KNaCeCl6 (space group Cm) was studied in HSE06, where its calculated direct band gap equals 3.396 eV.

Within PBEsol, NiZrO3 (space group R-3) (remark: doubtful: two programs disagree under PBEsol) is found to have a calculated direct band gap of 1.191 eV.